Simulation summary

Task: estimate the DFT (PBEsol) result for hexagonal CuNiBa2As2 (space group P-6m2, No. 187) (at the lattice parameters of Sr2NiCuAs2).
Answer: DOS near EF (about ±0.2 eV) 0.594 states/eV per atom

Q: What does r2SCAN meta-GGA give for hexagonal Al2PtTa6 (space group P-62m, No. 189)?
A: The DOS near EF (about ±0.2 eV) is 0.453 states/eV per atom.